First-principles data

Within DFT (r2SCAN), the (112̄0) Ru₂N surface (No. 166) (6.9 Å slab) (remark: doubtful: it includes the strain energy of another functional's geometry) is found to have a γ_surf of 1.46 J/m2. Within DFT (PBE), the neutral point defect Vac_Au in L10 CuAu (in the gold-rich limit, using a cell of 32 atoms) is found to have a formation energy E_f of 1.01 eV. Within PET-OMAD-S (machine-learned potential), Sn₃In (No. 139) is found to have a mean atomic volume of 26.1 Å3/atom. Within DFT (PBE), the (100) surface of rammelsbergite (NiAs2) (Pnnm) (9.5 Å film) (remark: doubtful: it includes the strain energy of another functional's geometry) is found to have a γ_surf of 1.18 J/m2.